ωB97X-D3(BJ) predicts that a reaction intermediate of B(CH$_{3}$)$_{3}$ + BH$_{3}$ → BH(CH$_{3}$)$_{2}$ + BH$_{2}$CH$_{3}$ (ligand exchange, gas phase) (singlet, both breaking and forming bonds present) has an entropy relative to the separated reactants at 298 K and 1 bar of -161.4 J/(mol K), a length of the additional B–B bond between the two reactants of 1.80 Å, a Mayer bond order of the additional B–B bond between the two reactants of 0.34 and an overall charge on the first reactant's atoms by Hirshfeld (stockholder) partitioning of 0.10 e.